Calculated properties

Q: What does HSE06+D3 give for xenon(II) fluoride (XeF2) [I4/mmm, tetragonal] (at 6 GPa)?
A: The change in volume is -24.66 %.

Q: What does GGA-PBEsol give for SnGeSeTe [P4mm, tetragonal] (at 1.5 GPa)?
A: The change in volume is -3.078 %.